First-principles data

DFT (r2SCAN) run on ordered YMg0.75Zn0.25 (space group P4/mmm) finished: B0 = 48 GPa
HSE06, with r²SCAN's spin-orbit correction run on CdSbS2Cl (space group Pnma) finished: computed band gap energy Eg of the photodiode material = 2.42 eV
hybrid DFT (HSE06) run on Ag2CdSnTe3S (space group P1), temperature: 300 finished: BTE-calculated κ_latt in the direction of easiest heat flow at 300 K (DFT-HSE06) = 1.11 W/m·K, mean lattice contribution to the thermal conductivity at 300 K with all elements monoisotopic (Boltzmann equation, HSE06) = 1.04 W/m·K, four-phonon scattering rate normalized to the total rate for heat-carrying phonons at 300 K (BTE at the HSE06 level) = 23.5 %, phonon mean free path at which the normalized cumulative κL reaches 0.5 (BTE with HSE06, T = 300 K) = 77.3 nm, κph(300 K) along a from HSE06 Boltzmann transport calculations = 1.05 W/m·K, HSE06-BTE κl ∥ b at 300 K = 0.99 W/m·K
DFT (r2SCAN) run on Tl2PdSe2 (space group Pbam) finished: rigidity modulus = 9 GPa, Young's modulus = 26 GPa